DFT results

Compound	Case	Functional	Remark	Isotropic ¹⁷⁷Hf hyperfine coupling a [MHz]	Axial ¹⁷⁷Hf hyperfine coupling b (A∥ = a + 2b) [MHz]
ferroelectric orthorhombic HfO2	Mg_{Hf}-La_{Hf} associate, charge 0, spin 1/2, about C1 symmetry, nucleus: Hf with 7 O at 2.05 to 2.22 Å, 2.17 Å from the atom with the most spin	PBEsol on HSE06 geometries	the electron may be partly the host's own; the isotropic part lacks core polarization	-12.7	0.86